{"formula": "C2/m NbAs2(20-1) on Pmc21 ScAlN2(110) [wurtzite (10-10)]", "xc": "r2SCAN+rVV10", "shortest distance across the interface [Å]": 1.94, "interfacial dipole shift [eV]": 2.27}
{"formula": "monoclinic Bi2O3 (010) on a cubic LaAlO3 (110) substrate", "xc": "r2SCAN+rVV10 with HSE06 band edges", "band offset VBM(Bi2O3) − VBM(LaAlO3) [eV]": 0.62}
{"formula": "monoclinic Ta2O5 (100) on a tetragonal MgF2 (110) substrate", "xc": "r2SCAN+rVV10 with HSE06 band edges", "band offset VBM(Ta2O5) − VBM(MgF2) [eV]": 2.28, "band offset CBM(Ta2O5) − CBM(MgF2) [eV]": -2.67}
{"formula": "a-Al2Mg2O5/Ge gate stack", "xc": "DFT-r2SCAN", "remark": "a learned potential made the glass; this method failed its lab check", "dielectric layer mass density [g/cc]": 2.834, "optical dielectric constant of the insulator": 2.681}
{"formula": "tetragonal PbTiO3 (100) on a monoclinic Ag2ZnSiS4 (010) substrate", "xc": "r2SCAN+rVV10 with HSE06 band edges", "band offset VBM(PbTiO3) − VBM(Ag2ZnSiS4) [eV]": -0.54, "band offset CBM(PbTiO3) − CBM(Ag2ZnSiS4) [eV]": -0.66}
{"formula": "hexagonal Yb3Si5 (10-11) on tetragonal SrO2 (001)", "xc": "r2SCAN+rVV10", "remark": "this method failed a lab check: work of separation", "separation work [J m⁻²]": 4.79}
{"formula": "Pbcn Mo2C(010) on P42/mnm MoO2(100)", "xc": "r2SCAN+rVV10", "separation work [J m⁻²]": 3.21, "shortest distance across the interface [Å]": 1.98, "contact potential difference (CPD) [eV]": -1.94}
{"formula": "TiPt3/6H-SiC (0001) interface", "xc": "r2SCAN with HSE06 band edges", "remark": "this method failed its lab check", "ΦBn [eV]": 1.73, "ΦBp [eV]": 1.18}
{"formula": "amorphous Ta0.6Sc0.4O2.1 on 4H-SiC", "xc": "DFT-r2SCAN", "remark": "a learned potential made the glass", "dielectric layer mass density [g/cc]": 6.029, "optical dielectric constant of the insulator": 3.941}
{"formula": "La2Ni3/InAlP2 (110) interface", "xc": "r2SCAN with HSE06 band edges", "remark": "this method failed its lab check", "ΦBn [eV]": 0.78, "ΦBp [eV]": 1.45}
{"formula": "P21/c La2SiO5(10-1) on Pm-3m SrZrO3(110)", "xc": "r2SCAN+rVV10", "separation work [J m⁻²]": 1.83, "shortest distance across the interface [Å]": 2.11, "interfacial dipole shift [eV]": -0.24}
{"formula": "P substituting for Si at the PtSi(110)/Si(111) interface", "case": "1.3 x 10^14 cm^-2", "xc": "DFT-r2SCAN", "remark": "an idealized interface; this method failed its lab check", "energy change on moving the impurity from bulk silicon to the interface [eV]": -0.53, "energy of segregation to the interface from within PtSi [eV]": -1.12, "partition energy ΔE_part (PtSi − Si) [eV]": 0.59}
{"formula": "Ga0.875In0.125As/Ga0.375In0.625P, (001) orientation, at the in-plane lattice constant of InP", "xc": "HSE06 with spin–orbit coupling", "band offset CBM(In0.625Ga0.375P) − CBM(In0.125Ga0.875As) [eV]": 0.299, "band offset VBM(In0.125Ga0.875As) − VBM(In0.625Ga0.375P) [eV]": 0.419, "calculated band gap Eg of Ga0.875In0.125As [eV]": 0.616, "calculated band gap Eg of Ga0.375In0.625P [eV]": 1.334}
{"formula": "a-Y2O3/SiGe gate stack", "xc": "dielectric-dependent PBE0", "remark": "a learned potential made the glass; this method failed its lab check", "calculated band gap of the dielectric [eV]": 5.463}
{"formula": "film of tetragonal TiAl (101) on hexagonal InGaO3 (0001)", "xc": "r2SCAN+rVV10 with HSE06 band edges", "remark": "this method failed a lab check: a barrier's change between two metals on one substrate", "ΦBn [eV]": -0.16, "ΦBp [eV]": 3.46}
{"formula": "cubic AlP (111)A on a cubic AlAs (111)B substrate, coincidence cell 4", "xc": "r2SCAN+rVV10 with dielectric-dependent hybrid r2SCAN band edges", "remark": "not checked against measurements", "band offset VBM(AlP) − VBM(AlAs) [eV]": -0.71, "band offset CBM(AlP) − CBM(AlAs) [eV]": -0.40}